Computed values

According to RPBE + transition-state theory with a kT/h prefactor, a C dangling bond (backed by three Si) near the interface of SiO2 on the polar faces of 4H-SiC (0.8 Å into the 4H-SiC from interface 2, the C face, (000-1), of 4H-SiC against SiO2, total charge 0, reaction: C• + HF → C-F + H) (remark: one path at one site in one model; not checked against measurements) has a base-10 logarithm of the zero-point-corrected forward rate in s⁻¹ at 125 °C of -13.8, a base-10 logarithm of the zero-point-corrected forward rate in s⁻¹ at 400 °C of -2.7, a log10 of the reverse-reaction rate per second with zero-point vibrational energy correction, 125 °C of 1.1 and a log10 of the reverse-reaction rate per second with zero-point vibrational energy correction, 400 °C of 6.2.

According to r2SCAN + transition-state theory with a kT/h prefactor, an O vacancy near the a-Al₂O₃/c-In₂O₃(001) (bixbyite) interface (5.2 Å into the amorphous Al2O3 from interface 1, total charge +1, reaction: H in the O vacancy → the vacancy + H on a nearby anion) (remark: one path at one site in one model; may include a change elsewhere in the stack; not checked against measurements) has a base-10 logarithm of the zero-point-corrected forward rate in s⁻¹ at 125 °C of -18.3 and a base-10 logarithm of the zero-point-corrected forward rate in s⁻¹ at 400 °C of -5.3.

At the r2SCAN + transition-state theory with a kT/h prefactor level, an O vacancy near the interface of amorphous Al2O3 on amorphous SiO2 (0.6 Å into the amorphous Al2O3 from interface 1, total charge +2, reaction: H in the O vacancy + H on a nearby anion → the vacancy + H2) (remark: one path at one site in one model; the H2 is bound to the site; not checked against measurements) shows a base-10 logarithm of the zero-point-corrected forward rate in s⁻¹ at 125 °C of 3.0 and a base-10 logarithm of the zero-point-corrected forward rate in s⁻¹ at 400 °C of 7.3.

According to HISS + transition-state theory with a kT/h prefactor, dangling bond on a silicon atom with two Si and one O nearest neighbors, in the vicinity of the interface of the Si(001)/SiO₂/HfO₂ stack (0.6 Å into the Si from interface 1, the upper (001) face of Si against SiO2, total charge +1, reaction: Si-H + H on an anion → bare Si + H2) (remark: one path at one site in one model; the same calculation in HSE06 missed its lab check) has a base-10 logarithm of the zero-point-corrected forward rate in s⁻¹ at 125 °C of 9.9, a base-10 logarithm of the zero-point-corrected forward rate in s⁻¹ at 400 °C of 11.3, a log10 of the reverse-reaction rate per second with zero-point vibrational energy correction, 125 °C of 9.8 and a log10 of the reverse-reaction rate per second with zero-point vibrational energy correction, 400 °C of 11.3.

According to r2SCAN + transition-state theory with a kT/h prefactor, a regular O atom near the interface of amorphous Al2O3 on amorphous InGaZnO4 (3.2 Å into the amorphous Al2O3 from interface 1, total charge +1, reaction: O-H → H on another O, sought towards the channel's middle) (remark: one path at one site in one model; not checked against measurements) has a base-10 logarithm of the zero-point-corrected forward rate in s⁻¹ at 125 °C of 4.2 and a base-10 logarithm of the zero-point-corrected forward rate in s⁻¹ at 400 °C of 8.0.

According to r2SCAN + transition-state theory with a kT/h prefactor, V_O near the a-SiO₂/a-InGaZnO₄ interface (0.1 Å into the amorphous SiO2 from interface 2, total charge +1, reaction: H in the O vacancy → the vacancy + H on a nearby anion) (remark: one path at one site in one model; not checked against measurements) has a base-10 logarithm of the zero-point-corrected forward rate in s⁻¹ at 125 °C of -8.3, a base-10 logarithm of the zero-point-corrected forward rate in s⁻¹ at 400 °C of 0.6, a log10 of the reverse-reaction rate per second with zero-point vibrational energy correction, 125 °C of -2.5 and a log10 of the reverse-reaction rate per second with zero-point vibrational energy correction, 400 °C of 4.1.

According to RPBE + transition-state theory with a kT/h prefactor, an interfacial Si dangling bond (O₂Si back-bonds) at the Si(110)/SiO₂ interface (1.4 Å into the amorphous SiO2 from interface 1, total charge 0, reaction: Si• + H2 → Si-H + H) (remark: one path at one site in one model; the released atom ends up bonded, not free; the same calculation in HSE06 missed its lab check) has a base-10 logarithm of the zero-point-corrected forward rate in s⁻¹ at 125 °C of 1.4, a base-10 logarithm of the zero-point-corrected forward rate in s⁻¹ at 400 °C of 6.3, a log10 of the reverse-reaction rate per second with zero-point vibrational energy correction, 125 °C of 2.5 and a log10 of the reverse-reaction rate per second with zero-point vibrational energy correction, 400 °C of 7.0.

According to r2SCAN + transition-state theory with a kT/h prefactor, a near-interfacial O vacancy in the Al₂O₃/In₀.₅Ga₀.₅As(001) heterostructure (As-terminated substrate) (1.0 Å into the amorphous Al2O3 from interface 1, the upper As-terminated (001) face of In0.5Ga0.5As against Al2O3, total charge +1, reaction: H in the O vacancy → the vacancy + H on a nearby anion) (remark: one path at one site in one model; more than one step, with one saddle converged; not checked against measurements) has a base-10 logarithm of the zero-point-corrected forward rate in s⁻¹ at 125 °C of -12.6, a base-10 logarithm of the zero-point-corrected forward rate in s⁻¹ at 400 °C of -2.0, a log10 of the reverse-reaction rate per second with zero-point vibrational energy correction, 125 °C of 9.6 and a log10 of the reverse-reaction rate per second with zero-point vibrational energy correction, 400 °C of 11.2.